Calculated properties

compound, case, functional, remark, "log10 of the rate constant of crossing the barrier in s⁻¹ (from the adsorbed state, 25 °C)", "log10 of the rate constant of crossing the barrier in s⁻¹ (from the adsorbed state, 250 °C)", "log10 of the rate constant of crossing the barrier in s⁻¹ (from the adsorbed state, 600 °C)"
a-SiO2 slab carrying 1.4 free OH per nm² of surface, "etch step (*O)2Si(OH)2 + H2O(g) + H2O(g) → (*O)Si(OH)3 + *OH + H2O(g) (H2O breaking the Si-O back bond, with a second H2O as the proton's relay; once the site has reacted with 1 H2O), initial d(Si-O) = 1.61, 1.62, 1.63, 1.63 Å at the reacting Si, 1.63 Å bond broken, cell area 1.45 nm²", transition-state theory on rev-vdW-DF2//r²SCAN+rVV10, "r2SCAN+rVV10 missed its lab check on barriers; one patch of a glass that a learned potential made; one site of one small amorphous model; the barrier may be largely the molecule's release from another site; the products lie above the transition state; the surface is metastable, as it has a lower form", -1.3, 5.0, 8.5